Calculated properties

film of MoTi on Al₂O₃ / r2SCAN (remark: a learned potential made the glass) / work function of the parted electrode 3.68 eV / unrelaxed work of separation 2.92 J/m²
ZnSnF₆(011̄2)/SnO₂(100) interface, lattice match 2 / r2SCAN+rVV10 with HSE06 band edges / valence offset (film less substrate) -1.02 eV / conduction offset (film less substrate) 2.45 eV
LiCl(100)/AlGaN₂(010) [wurtzite (10-10)] interface / r2SCAN+rVV10 with HSE06 band edges / valence offset (film less substrate) -1.91 eV / conduction offset (film less substrate) 1.59 eV
Cr₃C(001)/SiO₂(100) (P4₁2₁2) / r2SCAN+rVV10 / shortest distance across 1.96 Å